At the B2GP-PLYP-D3(BJ)//ωB97X-D3(BJ) level, the gas-phase dissociation WOCl4(NHMe2) → WOCl3(NHMe2) + Cl (remark: not checked against measurements) shows a bond strength (BDE, 0 K) of 2.47 eV.
At the B2GP-PLYP-D3(BJ)//ωB97X-D3(BJ) level, MnOBr → MnO + Br (gas phase) (remark: not checked against measurements) shows a bond strength (BDE, 0 K) of 3.39 eV.
According to B2GP-PLYP-D3(BJ)//ωB97X-D3(BJ), the gas-phase dissociation Nb(NtBu)(OH) → Nb(OH) + NtBu (remark: not checked against measurements; a ground state's spin is unsure) has a bond strength (BDE, 0 K) of 5.71 eV.
At the r2SCAN-D4//ωB97X-D3(BJ) level, the fragmentation of NbO into niobium and oxygen atoms in the vapor phase (remark: not checked against measurements) shows a bond strength (BDE, 0 K) of 7.53 eV.